Computed values

Pb₂CaB₆O₁₂ [R3̄], biaxially strained by -0.75% in the (0001) plane by rev-vdW-DF2 → hole mass (harmonic mean over directions) 1.563 m_e, energy relative to the unstrained cell 0.960 meV/atom, mean in-plane stress, positive in tension -1.391 GPa
Ga₃BP₄ [I4̄2m], I4̄2m site ordering by r2SCAN meta-GGA → hole mass (harmonic mean over directions) 0.261 m_e, energy relative to the P-4m2 order -54.99 meV/atom